First-principles data

With WC, we obtain for CuRhTa4 (Cmmm, No. 65) a density of states within about 0.2 eV of the Fermi level of 1.006 states/eV per atom.